Computed values

[PBEsol+DMFT] hexagonal perovskite NiBaO3, under biaxial strain of +1% in the (0001) plane: largest lasting moment of a d shell in the paramagnet = 0.000 μB, largest instantaneous moment of a d shell = 1.177 μB
[PBEsol+DMFT] Rh3MnSc2 in Cmmm: largest lasting moment of a d shell in the paramagnet = 3.941 μB, largest instantaneous moment of a d shell = 4.044 μB
[PBEsol+DMFT] Pd4Al in I4/m: largest lasting moment of a d shell in the paramagnet = 0.012 μB, largest instantaneous moment of a d shell = 0.676 μB, mass enhancement of the quasiparticles = 1.051
[PBEsol+DMFT] NbBaAs2O8 in P-3m1: largest lasting moment of a d shell in the paramagnet = 0.748 μB, largest instantaneous moment of a d shell = 1.478 μB, mass enhancement of the quasiparticles = 2.400
[PBEsol+DMFT] Co3Pt2Mn in C2/m, uniaxially strained by +1.5% along [010], zero transverse strain: largest lasting moment of a d shell in the paramagnet = 3.340 μB, largest instantaneous moment of a d shell = 3.563 μB
[PBEsol+DMFT] AgNiI4 in C2: largest lasting moment of a d shell in the paramagnet = 0.456 μB, largest instantaneous moment of a d shell = 1.052 μB, mass enhancement of the quasiparticles = 1.395
[PBEsol+DMFT] VLuPO in Pmma, in the unit cell of LuVAsO: largest lasting moment of a d shell in the paramagnet = 2.858 μB, largest instantaneous moment of a d shell = 3.029 μB
[PBEsol+DMFT] Ga2Mn in P4/mmm: largest lasting moment of a d shell in the paramagnet = 1.511 μB, largest instantaneous moment of a d shell = 2.408 μB, mass enhancement of the quasiparticles = 3.429